DFT results

Formula, Space group, Case, Theory, Result
Al5InGa2Sb4As4, No. 1, -, r2SCAN, volume 27.3 Å³ per atom
YbOs2, P63/mmc, "neutral Os vacancy (6-fold site), 36-atom cell", PBEsol, DOS within ~0.4 eV of E_F 3.094 states/eV per atom
Ta4Ru3Al, P4/mmm, -, PET-OMAD-S (machine-learned potential), elastic constant C44 92.90 GPa; polycrystalline Poisson's ratio ν (Hill average) 0.330; aggregate compressional wave velocity V_P 4.820 km s⁻¹; transverse wave speed c_T in a polycrystalline solid 2.430 km s⁻¹; Debye temperature from elastic constants 323.5 K
BaAg2SiSe2Te2, No. 5, "neutral Si-site vacancy (VSi), 32-atom cell", BEEF-vdW, calculated width of the largest electronic gap close to E_F 0.721 eV; calculated E_gap (HOMO-LUMO) 0.721 eV